Simulation summary

At the DFT-HSE06 level, SrPb<sub>7</sub>Ti<sub>8</sub>O<sub>24</sub> in Pm-3m, No. 221 shows a magnetic moment per atom of 0.00 μ_B/atom.

At the DFT-r2SCAN level, LaO(O<sub>2</sub>) in Cmcm, No. 63 (remark: the magnetic order is undecided) shows a magnetic moment per atom of 0.00 μ_B/atom.

At the r²SCAN0 level, RbSr23Zr4O32 in Cmmm (remark: the magnetic order is undecided) shows a magnetic moment per atom of 0.02 μ_B/atom.

At the DFT-r2SCAN level, LuAuAl in Pnma shows a magnetic moment per atom of 0.00 μ_B/atom.